- silicon, (B$_{\mathrm{Si}}$ + Mn$_{\mathrm{i}}$) complex, N↑ − N↓ equivalent to 5 μB at q = +1 and 4 μB at q = 0: DD-r²SCAN + one-dimensional multiphonon theory with HSE06 coupling (remark: from an extrapolated curve; other routes probably dominate; such values missed their lab check badly, and real capture can be far faster) direct multiphonon electron capture cross-section at room temperature, charge state +1 1.8e-19 cm²
- reaction Ta((CH3)3CN)(N(CH3)2)2* → Ta((CH3)3CN)(N(CH3)2)* + N(CH3)2* on N-terminated ε-TaN(10-11): harmonic transition-state theory on optB88-vdW//rev-vdW-DF2 (remark: the same calculation in rev-vdW-DF2 missed its lab check on barriers) log10 of the forward rate constant in s⁻¹ at 200 °C 3.6, log10 of the forward rate constant in s⁻¹ at 300 °C 5.3, log10 of the forward rate constant in s⁻¹ at 400 °C 6.5, log10 k$_{b}$ (s⁻¹ per site, unit coverages) at 300 °C 4.1
- Si$_{3}$H$_{8}$* dissociating into SiH$_{3}$SiH$_{2}$SiH$_{2}$* and H* on Ru/Si-terminated RuSi (CsCl type) (110) precovered with 3.1 PF$_{3}$ per square nanometre, 0.97 nm² of surface per periodic cell: optB88-vdW//rev-vdW-DF2 (remark: not checked against measurements; an adsorbate has partly split; it may split as it lands) reaction energy with each species adsorbed separately -0.07 eV
- NaCl-type GaN with 4.17% Li and 8.33% Ti substitution on the cation sublattice, cell and ions relaxed to zero stress, single Ga$_{42}$Ti$_{4}$Li$_{2}$N$_{48}$ SQS cell: r²SCAN+rVV10 (remark: not checked against measurements) a 4.217 Å